{"formula": "Al4Si3O12", "sg": "I-42d", "case": "temperature: 300", "xc": "Boltzmann equation in r2SCAN", "orientation-averaged phonon thermal conductivity at room temperature from r²SCAN Boltzmann transport calculations [W m⁻¹ K⁻¹]": 20.90, "lattice thermal conductivity along the least conductive direction at room temperature (r2SCAN) [W m⁻¹ K⁻¹]": 16.2, "ratio of κL in the most conductive direction to that in the least conductive at room temperature (Boltzmann transport, r²SCAN)": 1.43, "mean phonon Γ/ω at room temperature (r2SCAN BTE) [%]": 0.65, "relative coherence contribution to the lattice thermal conductivity at room temperature (BTE, r2SCAN) [%]": 4.77}
{"formula": "YScTe₂SeS", "sg": "P1", "case": "temperature: 300", "xc": "Boltzmann equation in r2SCAN", "orientation-averaged phonon thermal conductivity at room temperature from r²SCAN Boltzmann transport calculations [W m⁻¹ K⁻¹]": 1.35, "lowest directional κL at room temperature (r2SCAN, phonon BTE) [W m⁻¹ K⁻¹]": 0.90, "ratio of κL in the most conductive direction to that in the least conductive at room temperature (Boltzmann transport, r²SCAN)": 1.86, "mean phonon Γ/ω at room temperature (r2SCAN BTE) [%]": 3.57, "relative coherence contribution to the lattice thermal conductivity at room temperature (BTE, r2SCAN) [%]": 8.74}
{"formula": "Al₆Ge₄O₁₅", "sg": "R3", "case": "temperature: 300", "xc": "Boltzmann equation in r2SCAN", "orientation-averaged phonon thermal conductivity at room temperature from r²SCAN Boltzmann transport calculations [W m⁻¹ K⁻¹]": 24.27, "lattice thermal conductivity along the least conductive direction at room temperature (r2SCAN) [W m⁻¹ K⁻¹]": 15.61, "ratio of the largest to the smallest principal lattice thermal conductivity at room temperature calculated with r2SCAN": 1.8, "mean relative phonon linewidth at room temperature (r2SCAN) [%]": 0.8, "relative coherence contribution to the lattice thermal conductivity at room temperature (BTE, r2SCAN) [%]": 1.68}
{"formula": "chromium borate", "sg": "R3̄c", "case": "temperature: 300, grain: 20", "xc": "Boltzmann equation in r2SCAN", "remark": "without scattering by spins", "orientation-averaged phonon thermal conductivity at room temperature from r²SCAN Boltzmann transport calculations [W m⁻¹ K⁻¹]": 49.01, "lowest directional κL at room temperature (r2SCAN, phonon BTE) [W m⁻¹ K⁻¹]": 45.52, "ratio of κL in the most conductive direction to that in the least conductive at room temperature (Boltzmann transport, r²SCAN)": 1.12, "mean phonon thermal conductivity κph at room temperature and 20 nm grain size calculated with the r2SCAN functional [W m⁻¹ K⁻¹]": 13.1}
{"formula": "carbon dioxide phase V", "case": "temperature: 300", "xc": "Boltzmann equation in r2SCAN", "orientation-averaged phonon thermal conductivity at room temperature from r²SCAN Boltzmann transport calculations [W m⁻¹ K⁻¹]": 127.59, "lattice thermal conductivity along the least conductive direction at room temperature (r2SCAN) [W m⁻¹ K⁻¹]": 125.2, "ratio of κL in the most conductive direction to that in the least conductive at room temperature (Boltzmann transport, r²SCAN)": 1.06, "mean phonon Γ/ω at room temperature (r2SCAN BTE) [%]": 0.36, "relative coherence contribution to the lattice thermal conductivity at room temperature (BTE, r2SCAN) [%]": 0.29}
{"formula": "Sr₃Zn₃Sb₄", "sg": "I4̄3d", "case": "temperature: 300", "xc": "Boltzmann equation in r2SCAN", "orientation-averaged phonon thermal conductivity at room temperature from r²SCAN Boltzmann transport calculations [W m⁻¹ K⁻¹]": 1.06, "lowest directional κL at room temperature (r2SCAN, phonon BTE) [W m⁻¹ K⁻¹]": 1.06, "ratio of κL in the most conductive direction to that in the least conductive at room temperature (Boltzmann transport, r²SCAN)": 1.00, "mean phonon Γ/ω at room temperature (r2SCAN BTE) [%]": 2.86, "relative coherence contribution to the lattice thermal conductivity at room temperature (BTE, r2SCAN) [%]": 21.75}
{"formula": "BaCu₂GeTe₄", "sg": "P3₁21", "case": "temperature: 300", "xc": "Boltzmann equation in r2SCAN+rVV10", "orientation-averaged phonon thermal conductivity at room temperature from r²SCAN Boltzmann transport calculations [W m⁻¹ K⁻¹]": 1.04, "lowest directional κL at room temperature (r2SCAN, phonon BTE) [W m⁻¹ K⁻¹]": 1.03, "ratio of κL in the most conductive direction to that in the least conductive at room temperature (Boltzmann transport, r²SCAN)": 1.02, "mean phonon Γ/ω at room temperature (r2SCAN BTE) [%]": 2.85, "relative coherence contribution to the lattice thermal conductivity at room temperature (BTE, r2SCAN) [%]": 16.13}
{"formula": "Rb2CdZn2GeTe6", "sg": "C2/c", "case": "temperature: 300", "xc": "Boltzmann equation in r2SCAN", "orientation-averaged phonon thermal conductivity at room temperature from r²SCAN Boltzmann transport calculations [W m⁻¹ K⁻¹]": 0.30, "lowest directional κL at room temperature (r2SCAN, phonon BTE) [W m⁻¹ K⁻¹]": 0.21, "ratio of κL in the most conductive direction to that in the least conductive at room temperature (Boltzmann transport, r²SCAN)": 1.65, "mean relative phonon linewidth at room temperature (r2SCAN) [%]": 5.2, "off-diagonal share of κ_lat at room temperature with the r2SCAN meta-GGA [%]": 50}
{"formula": "LiGaGeSi4As2", "sg": "R3m", "case": "temperature: 300", "xc": "Boltzmann equation in r2SCAN+rVV10", "orientation-averaged phonon thermal conductivity at room temperature from r²SCAN Boltzmann transport calculations [W m⁻¹ K⁻¹]": 22.60, "lowest directional κL at room temperature (r2SCAN+vdW) [W m⁻¹ K⁻¹]": 5.34, "maximum-to-minimum directional phonon thermal conductivity ratio at room temperature from vdW-corrected r²SCAN": 5.8, "mean relative phonon linewidth at room temperature (dispersion-corrected r2SCAN) [%]": 0.6, "relative coherence contribution to the lattice thermal conductivity at room temperature (BTE, r2SCAN) [%]": 1.46}
{"formula": "HfSnO₄", "sg": "Cmmm", "case": "temperature: 300", "xc": "Boltzmann equation in r2SCAN", "orientation-averaged phonon thermal conductivity at room temperature from r²SCAN Boltzmann transport calculations [W m⁻¹ K⁻¹]": 32.87, "lattice thermal conductivity along the least conductive direction at room temperature (r2SCAN) [W m⁻¹ K⁻¹]": 25.3, "ratio of κL in the most conductive direction to that in the least conductive at room temperature (Boltzmann transport, r²SCAN)": 1.84, "mean phonon Γ/ω at room temperature (r2SCAN BTE) [%]": 1.04, "relative coherence contribution to the lattice thermal conductivity at room temperature (BTE, r2SCAN) [%]": 0.95}
{"formula": "CaGaAl₃ON₄", "sg": "R3m", "case": "temperature: 300", "xc": "Boltzmann equation in r2SCAN", "orientation-averaged phonon thermal conductivity at room temperature from r²SCAN Boltzmann transport calculations [W m⁻¹ K⁻¹]": 54.49, "lattice thermal conductivity along the least conductive direction at room temperature (r2SCAN) [W m⁻¹ K⁻¹]": 25.1, "ratio of κL in the most conductive direction to that in the least conductive at room temperature (Boltzmann transport, r²SCAN)": 2.75, "mean phonon Γ/ω at room temperature (r2SCAN BTE) [%]": 0.40, "relative coherence contribution to the lattice thermal conductivity at room temperature (BTE, r2SCAN) [%]": 0.00}
{"formula": "Hf₂(BO₄)(PO₄)", "sg": "I4̄m2", "case": "temperature: 300", "xc": "Boltzmann equation in r2SCAN", "orientation-averaged phonon thermal conductivity at room temperature from r²SCAN Boltzmann transport calculations [W m⁻¹ K⁻¹]": 18.29, "lattice thermal conductivity along the least conductive direction at room temperature (r2SCAN) [W m⁻¹ K⁻¹]": 17.0, "ratio of κL in the most conductive direction to that in the least conductive at room temperature (Boltzmann transport, r²SCAN)": 1.23, "mean phonon Γ/ω at room temperature (r2SCAN BTE) [%]": 1.05, "relative coherence contribution to the lattice thermal conductivity at room temperature (BTE, r2SCAN) [%]": 2.08}
{"formula": "ordered Ga₀.₅Al₁.₅O₃", "sg": "R3", "case": "temperature: 300, grain: 20", "xc": "Boltzmann equation in r2SCAN", "orientation-averaged phonon thermal conductivity at room temperature from r²SCAN Boltzmann transport calculations [W m⁻¹ K⁻¹]": 18.58, "lowest directional κL at room temperature (r2SCAN, phonon BTE) [W m⁻¹ K⁻¹]": 18.10, "ratio of κL in the most conductive direction to that in the least conductive at room temperature (Boltzmann transport, r²SCAN)": 1.08, "mean phonon Γ/ω at room temperature (r2SCAN BTE) [%]": 1.01, "relative coherence contribution to the lattice thermal conductivity at room temperature (BTE, r2SCAN) [%]": 2.42, "mean phonon thermal conductivity κph at room temperature and 20 nm grain size calculated with the r2SCAN functional [W m⁻¹ K⁻¹]": 5.9}
{"formula": "BaSrSi", "sg": "F4̄3m", "case": "temperature: 300", "xc": "Boltzmann equation in r2SCAN+rVV10", "orientation-averaged phonon thermal conductivity at room temperature from r²SCAN Boltzmann transport calculations [W m⁻¹ K⁻¹]": 4.01, "lowest directional κL at room temperature (r2SCAN, phonon BTE) [W m⁻¹ K⁻¹]": 4.01, "ratio of κL in the most conductive direction to that in the least conductive at room temperature (Boltzmann transport, r²SCAN)": 1.00, "mean relative phonon linewidth at room temperature (dispersion-corrected r2SCAN) [%]": 2.8, "relative coherence contribution to the lattice thermal conductivity at room temperature (BTE, r2SCAN) [%]": 2.77}
{"formula": "Hg₃W₄Mo₂Se₁₂", "sg": "C2/m", "case": "temperature: 300", "xc": "Boltzmann equation in r2SCAN+rVV10", "orientation-averaged phonon thermal conductivity at room temperature from r²SCAN Boltzmann transport calculations [W m⁻¹ K⁻¹]": 7.14, "lowest directional κL at room temperature (r2SCAN, phonon BTE) [W m⁻¹ K⁻¹]": 0.20, "ratio of κL in the most conductive direction to that in the least conductive at room temperature (Boltzmann transport, r²SCAN)": 52.67, "mean phonon Γ/ω at room temperature (r2SCAN BTE) [%]": 5.80, "relative coherence contribution to the lattice thermal conductivity at room temperature (BTE, r2SCAN) [%]": 1.00}
{"formula": "spinel MgRh₂O₄", "case": "temperature: 300", "xc": "Boltzmann equation in r2SCAN", "orientation-averaged phonon thermal conductivity at room temperature from r²SCAN Boltzmann transport calculations [W m⁻¹ K⁻¹]": 55.92, "lowest directional κL at room temperature (r2SCAN, phonon BTE) [W m⁻¹ K⁻¹]": 55.92, "ratio of κL in the most conductive direction to that in the least conductive at room temperature (Boltzmann transport, r²SCAN)": 1.00, "mean phonon Γ/ω at room temperature (r2SCAN BTE) [%]": 0.46, "relative coherence contribution to the lattice thermal conductivity at room temperature (BTE, r2SCAN) [%]": 0.70}